Simulation summary

PBEsol+SOC run on orthorhombic NiCo3Pd2Ir2Si4 (Fmm2) (remark: doubtful: it includes the strain energy of another functional's geometry) finished: enthalpy of mixing ΔH_mix from the P4mm end members IrPdNi2Si2 and IrPdCo2Si2 = -1.618 meV per atom